crystal  space group  case  method  remark  result
Sc-Ti-In compound Sc4TiIn5  P4/mmm, no. 123  (110) slab, 6.6 Å film  PBEsol+DMFT  -  calculated band gap E_g 0.0 eV
Mg-Au-Cu compound MgAu3Cu  C2/c, no. 15  Li substitutional on Mg, 1 in 6  DFT-PBEsol  -  mean density of states in a window of roughly ±0.4 eV centred on E_F 0.295 states/eV per atom
RuWO5 (ruthenium tungsten oxide)  Pmma, no. 51  (100) slab, 5.8 Å film  DFT-PBEsol  -  workfunction 4.8 eV
Sr-Au-Ag compound SrAuAg  Pnma, no. 62  (110) slab, 6.0 Å film  optB88-vdW  doubtful  workfunction 3.2 eV
Mg3HfZr12  P4/mmm  neutral Hf interstitial, 32-atom cell  DFT-PBEsol  -  mean density of states in a window of roughly ±0.4 eV centred on E_F 1.126 states/eV per atom
Pt2BiTe3  P-3m1  In substituting for Bi, 1 in 6  mBEEF  doubtful: it includes the strain energy of another functional's geometry  substitutional energy -0.3 eV
Bi2Sb2S3Te3  -  neutral missing S atom (next to 1 Bi and 2 Sb) in a sheet, 20-atom cell  DFT (LDA)  -  VBM depth below vacuum 5.0 eV
PtSnMoS6  P312  sheet, 1 layer  PBEsol+DMFT  -  calculated band gap E_g 0.0 eV